| Crystal | Case | Method | Br 4p character of the added electron's orbital in the geometry-optimised anion [%] | C 2p character of the added electron's orbital in the geometry-optimised anion [%] | Cl 3p character of the added electron's orbital in the geometry-optimised anion [%] | C 2s character of the added electron's orbital in the geometry-optimised anion [%] | Residual weight of the relaxed anion's extra-electron orbital after projecting out the occupied free-atom shells [%] |
|---|---|---|---|---|---|---|---|
| gaseous CCl3Br | name: bromotrichloromethane | ωB97M-V//ωB97X-D3(BJ) | 56 | 18 | 12 | 9 | 4 |